DFT results

tetragonal Zr4NiCu3 (space group P4/mmm); DFT-HSE06; theoretical band gap: 0.00 eV
trigonal Al3PAsSb (space group P3m1); HISS; theoretical band gap: 1.34 eV
rhombohedral TlLaTe2 (space group R3m); PBE0; theoretical band gap: 2.15 eV
ZnSc2Hf (space group P4/mmm); WC; theoretical band gap: 0.00 eV
tetragonal PdPtAgGa (space group I4/mmm), (001) in-plane biaxial strain of +1%; r²SCAN+D3(BJ)+SOC; theoretical band gap: 0.00 eV
rhombohedral CaMgPt2O6 (space group R3); r²SCANh; theoretical band gap: 2.13 eV
trigonal InGaBP3 (space group P3m1), -1% strain applied along the [0001] axis; GW (G0W0 from PBEsol); theoretical band gap: 0.69 eV
trigonal HfMo4Se9Te (space group P3m1); DFT-HSE06; theoretical band gap: 0.00 eV
tetragonal KCs2F3 (space group I4/mmm); rSCAN; theoretical band gap: 3.57 eV
hexagonal ScTiN (space group P-6m2), using the ScZrN cell parameters; DFT-HSE06; theoretical band gap: 0.00 eV
tetragonal copper zinc tin sulphide (space group P-42c); DD-RSH-CAM; theoretical band gap: 1.68 eV
cubic Y3FeSb (space group Pm-3m); HSEsol; theoretical band gap: 0.00 eV